Simulation summary

compound & space group & system & method & remark & substitutional energy [eV] \\
\hline
RbZnInAs$_2$ & C2/m & Ga-for-Zn substitution, 1/6 substitution & MACE-MPA-0 (machine-learned potential) & - & 0.10 \\
Cu3Au-type PdCu$_3$ & - & Li-for-Pd substitution, 1/8 substitution & DFT-r2SCAN & doubtful & 0.29 \\
CaMgGa$_2$ & Fm-3m & Mn-for-Mg substitution, 1/8 substitution & SOGGA & - & 1.11 \\
La$_3$GaO$_6$ & Cmc2$_1$ & H-for-O substitution (site 1 of 4), 1/24 substitution & r²SCAN+rVV10 & - & 5.53 \\
Ga$_2$SeS & R3m & I-for-Se substitution, 1/7 substitution & MACE-MPA-0+D3(BJ) (machine-learned potential) & - & 0.33 \\
CsTlBr2 & R-3m & Te substituting for Br, 1 in 14 & DFT-PBEsol & - & 2.82 \\
LiSbS & P2$_1$/m & O-for-S substitution, 1/8 substitution & DFT-HSE06 & - & -0.88 \\
CuSO3 & C2/m & Se substituting for O (2-fold site), 1 in 18 & r²SCAN+D3(BJ) & - & 2.59 \\